We ran hybrid DFT (HSE06) on magnesium on the gallium site with added hydrogen near the interface of a-SiO2 on a-InGaZnO4 (within non-crystalline InGaZnO4, 2.7 Å from interface no. 1) (remark: one site in one model; a metastable level; the glass itself may hold the carrier; this method missed its lab check) and found that its ε(+1/0) − E_VBM, a-InGaZnO4 is 0.43 eV.